DFT (r2SCAN) predicts that Ni6Mg6Ca (Immm) has an unscreened Drude plasma frequency ħω_p of 4.21 eV, a lowest of the three principal unscreened plasma energies of 3.52 eV, a lowest plasmon energy of 10.95 eV, a plasmonic figure of merit −ε′/ε″ at 633 nm of 0.56, an αs (opaque sample) of 36 % and a T_vis of a 10 nm film of 34 %.